* monoclinic ZrO2, carbon dopant on an oxygen site, charge -1, spin 1/2, on the O site with 4 Zr at a mean 2.21 Å, about C1 symmetry, nucleus: Zr with 6 O at 2.10 to 2.25 Å and 1 C at 2.24 Å, 2.24 Å from the atom with the most spin: r2SCAN on HSE06 geometries (remark: this charge is never the stable one; the isotropic part lacks core polarization; in a test radical the isotropic part was over 25% off the all-electron value) axial hyperfine parameter b of ⁹¹Zr (defined by A∥ = a + 2b) 0.63 MHz